Simulation summary

Within r2SCAN+rVV10, the reaction SiH4(g) + Cl* → SiH3* + HCl(g) (exchange with a surface group; the two bonds swap partners) at a surface Si atom on Cl-covered Si(110) (1.25 nm² simulation cell) (remark: includes the strain of a crowded layer) is found to have a R(Si-Si) in the transition-state geometry, new bond of 2.69 Å, a d(H–Cl) at the TS (bond formed) of 1.52 Å, a TS bond length of the Si–H bond that is cleaved of 1.88 Å, a TS bond length of the Si–Cl bond that is cleaved of 3.10 Å and a minimum possible magnitude of the imaginary frequency at the saddle point of 280 cm⁻¹.